First-principles data

According to r2SCAN+rVV10, the reaction B-N + HBr → B-Br + H-N of one molecule with one B-N bond in non-crystalline sp² BN (at one 1.48 Å bond picked as typical, with the attacked B bonded to 3 N, and the leaving N to 3 B at angles of 105° and 108° to the bond, at the transition state) (remark: the glass is a bond-switching model; the highest of 3 saddles) has a Bader charge of the attacked B of 1.94 e, a Bader charge of the leaving N of -1.96 e, a Bader charge of the molecule's Br of -0.49 e and a Bader charge of the transferred H of 0.44 e.
According to r2SCAN+rVV10, the reaction B-O + H2S → B-SH + H-O of one molecule with one B-O bond in borophosphosilicate glass (Si28B6P4O75, B:P:Si = 3:2:14) (at one 1.36 Å bond picked for a low product, with the attacked B bonded to 3 O, and the leaving O to 1 B and 1 Si at an angle of 149° to the bond, in the product) (remark: the glass is a bond-switching model; other bonds change too) has a Bader charge of the attacked B of 2.21 e, a Bader charge of the leaving O of -1.48 e, a Bader charge of the molecule's S of -0.54 e and a Bader charge of the transferred H of 0.66 e.
At the r2SCAN+rVV10 level, the reaction B-O + H2 → B-H + H-O of one molecule with one B-O bond in borosilicate glass with four B to 15 Si (modelled as Si30B8O72) (at one 1.37 Å bond picked as typical, with the attacked B bonded to 3 O, and the leaving O to 1 B and 1 Si at an angle of 118° to the bond, at the transition state) (remark: the glass is a bond-switching model; the attacked bond doesn't fully break) shows a Bader charge of the attacked B of 2.35 e, a Bader charge of the leaving O of -1.54 e, a Bader charge of the molecule's attacking H of -0.56 e and a Bader charge of the transferred H of 0.56 e.